Relaxed structures from a DFT study of one impact of a neutral 25 eV Ar atom on initially bare monoclinic HfO2(-111), after adding 10.7 HCl per nm²; incident along the normal, on a line that passes 1.65 Å from Cl 1.4 Å below the top and 0.67 Å from H 4.0 Å below the top

They can include metastable forms, forms that only their symmetry keeps from distorting, and reference structures, such as a clean host or a free molecule. Many lattices were held, and may come from another functional. Learned potentials proposed many of the starting structures, and made any amorphous part.

A slab (14 Cl, 14 H, 36 Hf and 72 O atoms), relaxed in r2SCAN with the first 27 atoms held:
136
Lattice="11.8704 0 0 -4.9449 11.0328 0 0 0 28.6" pbc="T T F"
O 7.925 3.174 2
O 2.319 6.852 2
O -3.286 10.529 2
O 10.59 0.415 2.448
O 4.985 4.093 2.448
O -0.62 7.771 2.448
O 4.385 0.5 2.553
O -1.22 4.177 2.553
O 5.045 7.855 2.553
O 8.164 0.628 2.949
Hf 9.442 2.306 2.904
O 2.559 4.306 2.949
Hf 3.837 5.984 2.904
O -3.046 7.983 2.949
Hf -1.768 9.662 2.904
O 1.771 1.988 3.135
O 8.036 5.665 3.135
O 2.431 9.343 3.135
Hf 3.791 2.556 3.16
Hf -1.815 6.234 3.16
Hf 4.451 9.911 3.16
Hf 6.25 0.095 3.445
Hf 0.579 0.316 3.425
Hf 0.645 3.773 3.445
Hf 6.844 3.994 3.425
Hf 6.91 7.45 3.445
Hf 1.239 7.671 3.425
O 6.491 9.451 3.948
O 5.814 2.097 3.961
O 0.226 5.775 3.954
O -0.57 2.2 4.142
O 5.695 5.88 4.154
O 0.081 9.565 4.176
O 8.502 3.042 4.489
O 2.92 6.748 4.484
O -2.673 10.442 4.506
O 3.707 2.872 5.15
O -1.865 6.584 5.137
O 4.384 10.245 5.137
O 6.626 0.165 5.509
O 1.04 3.843 5.514
O 7.303 7.523 5.511
O 0.237 0.266 5.729
O 6.493 3.932 5.746
O 0.891 7.621 5.744
Hf 5.48 2.023 6.088
Hf -0.134 5.699 6.077
Hf 6.137 9.381 6.059
Hf -0.287 2.245 6.234
O -1.398 4.084 6.175
O 4.887 7.763 6.239
O 4.214 0.424 6.313
Hf 6 5.912 6.254
Hf 0.371 9.619 6.308
Hf 8.528 3.47 6.507
Hf 2.924 7.172 6.456
Hf -2.679 10.859 6.506
O 9.656 1.659 6.558
O 4.05 5.353 6.553
O -1.558 9.037 6.576
Hf 8.381 0.095 6.789
Hf 2.794 3.761 6.791
Hf -2.807 7.439 6.772
O 8.079 5.493 7.015
O 2.416 9.189 7.036
O 1.723 1.834 7.107
O 7.205 1.863 7.315
O 1.645 5.596 7.303
O -3.958 9.286 7.289
O 5.128 10.202 7.64
O 4.485 2.9 7.682
O -1.11 6.544 7.674
O -0.285 2.653 8.311
O 6.099 6.277 8.315
O 0.42 10.018 8.421
O 8.719 3.55 8.606
O 3.273 7.326 8.589
H -1.147 2.818 8.75
O -2.367 11.009 8.728
O 2.392 3.667 8.93
O -3.2 7.307 8.882
O 3.115 10.985 8.947
Hf 2.081 9.063 9.144
Hf 1.363 1.731 9.223
Hf 7.815 5.292 9.151
O 0.184 0.099 9.444
Hf 2.033 5.685 9.432
O 0.884 7.464 9.438
Hf -3.604 9.316 9.436
Hf 7.574 2.007 9.556
O 6.45 3.835 9.594
O 6.291 8.723 9.62
Hf 4.508 3.292 9.745
Hf -1.136 6.958 9.736
Hf 5.036 7.105 9.737
Hf 5.177 10.535 9.694
O 5.574 1.423 9.776
O 0.085 5.171 9.831
O 9.66 1.505 10.001
O 4.036 5.324 9.965
O -1.599 8.945 9.992
Hf -0.658 10.855 10.027
O 3.138 1.699 10.43
H -0.098 4.373 10.375
O 9.386 5.505 10.48
O 3.836 8.82 10.459
H 10.116 1.943 10.751
H 3.046 1.746 11.414
Cl 0.454 2.566 11.372
H 9.551 5.057 11.352
Cl 6.629 6.294 11.418
H 3.806 9.024 11.423
Cl 1.314 9.893 11.36
O 2.146 5.636 11.617
O -3.749 9.317 11.579
Cl 7.638 2.168 11.962
H 2.904 5.124 12.011
H 7.271 9.625 12.006
H -2.971 9.67 12.105
Cl 5.453 10.52 12.205
Cl 4.448 3.568 12.307
H 1.437 5.683 12.306
Cl -0.657 7.199 12.275
Cl -1.409 10.869 12.463
Cl 9.92 4.247 13.316
H 6.356 4.269 13.451
H 7.958 4.053 13.758
Cl 3.763 7.717 13.78
O 7.078 4.42 14.123
H 2.706 7.044 14.127
H 7.307 5.428 14.246
Cl 8.318 7.035 14.446
Cl 1.087 5.39 14.534
Hf -1.205 6.241 14.735
Cl -0.538 8.333 15.535
Cl -1.658 5.124 16.721

A slab after an impact (8 Cl, 10 H, 35 Hf and 71 O atoms), relaxed in r2SCAN with the first 27 atoms held:
124
Lattice="11.8704 0 0 -4.9449 11.0328 0 0 0 28.6" pbc="T T F"
O 7.925 3.174 2
O 2.319 6.852 2
O -3.286 10.529 2
O 10.59 0.415 2.448
O 4.985 4.093 2.448
O -0.62 7.771 2.448
O 4.385 0.5 2.553
O -1.22 4.177 2.553
O 5.045 7.855 2.553
O 8.164 0.628 2.949
Hf 9.442 2.306 2.904
O 2.559 4.306 2.949
Hf 3.837 5.984 2.904
O -3.046 7.983 2.949
Hf -1.768 9.662 2.904
O 1.771 1.988 3.135
O 8.036 5.665 3.135
O 2.431 9.343 3.135
Hf 3.791 2.556 3.16
Hf -1.815 6.234 3.16
Hf 4.451 9.911 3.16
Hf 6.25 0.095 3.445
Hf 0.579 0.316 3.425
Hf 0.645 3.773 3.445
Hf 6.844 3.994 3.425
Hf 6.91 7.45 3.445
Hf 1.239 7.671 3.425
O 0.226 5.78 3.945
O 6.505 9.447 3.931
O 5.8 2.103 3.956
O -0.563 2.202 4.17
O 5.694 5.896 4.178
O 0.08 9.558 4.177
O 8.478 3.061 4.46
O 2.934 6.772 4.495
O -2.687 10.394 4.515
O -1.843 6.602 5.147
O 4.397 10.176 5.121
O 3.67 2.891 5.158
O 6.622 0.157 5.494
O 1.052 3.864 5.483
O 7.332 7.527 5.523
O 0.235 0.258 5.729
O 6.486 3.954 5.745
O 0.893 7.618 5.745
Hf 6.199 9.352 6.028
Hf 5.396 2.052 6.07
O -1.439 4.094 6.128
Hf -0.104 5.684 6.076
O 4.203 0.402 6.247
Hf -0.325 2.267 6.277
Hf 5.982 5.926 6.335
O 4.916 7.757 6.286
Hf 0.377 9.607 6.312
O 9.594 1.661 6.389
Hf 8.505 3.489 6.45
Hf 2.952 7.176 6.466
Hf -2.68 10.849 6.515
O 4.043 5.341 6.581
Hf 8.383 0.088 6.685
O -1.535 9.03 6.694
Hf -2.777 7.423 6.8
Hf 2.719 3.755 6.864
O 8.081 5.486 7.044
O 2.434 9.185 7.036
O 1.721 1.776 7.123
O 7.159 1.88 7.248
O 1.698 5.672 7.335
O -3.956 9.278 7.341
O 5.176 10.186 7.577
O 4.462 2.879 7.689
O -1.082 6.491 7.679
O 0.307 3.434 7.973
O 6.119 6.304 8.42
O 0.482 10.119 8.406
H -0.088 4.154 8.523
O 10.976 1.475 8.581
O 8.76 3.436 8.576
H 10.407 2.268 8.716
O 3.363 7.415 8.712
O -2.404 11.01 8.707
O 8.159 0.072 8.785
O -3.14 7.287 8.931
O 2.509 3.725 9.018
Hf 7.845 5.273 9.147
Hf 2.141 9.152 9.147
Hf 1.227 1.8 9.215
Hf 7.43 1.984 9.307
O 0.936 7.556 9.399
Hf 2.154 5.776 9.453
Hf -3.527 9.32 9.48
Hf 5.362 10.645 9.494
O 6.48 3.812 9.596
O 6.324 8.795 9.61
Hf -1.062 6.982 9.738
O 5.562 1.447 9.801
Hf 4.472 3.343 9.835
O 0.189 5.225 9.828
O 0.394 0.024 9.996
O 4.106 5.381 10.029
Hf 5.07 7.209 9.952
O -1.515 8.968 9.953
Hf -0.702 10.884 9.993
O 3.053 1.695 10.405
O -2.348 5.393 10.369
O 3.972 9.228 10.384
H 0.085 4.496 10.498
H -2.075 4.798 11.086
Cl 9.083 1.406 11.158
Cl 0.367 2.765 11.339
H 2.964 1.767 11.385
Cl 6.915 6.122 11.384
H 3.876 9.116 11.368
Cl 1.324 9.956 11.359
O 2.012 5.966 11.6
O -3.695 8.87 11.637
H 7.919 7.962 11.916
H 1.167 6.337 11.999
H 2.798 6.272 12.132
Cl -0.699 7.027 12.243
H -2.908 9.187 12.155
Cl 4.624 3.342 12.261
Cl -1.539 10.77 12.385
Cl 4.398 7.495 12.492

A free molecule (6 Cl, 4 H, 1 Hf and 1 O atoms), relaxed in r2SCAN:
12
pbc="F F F"
O -0.98 -1.271 -0.696
H -0.933 -0.857 0.278
Hf 2.003 0.725 1.239
Cl -3.596 0.263 -1.795
H -4.151 -0.492 -2.674
H -1.776 -0.889 -1.144
Cl 3.16 -1.185 1.799
Cl 3.568 2.173 0.286
Cl 1.864 1.957 3.225
Cl 1.353 0.255 -1.159
Cl -0.396 0.109 1.716
H -0.117 -0.787 -1.076
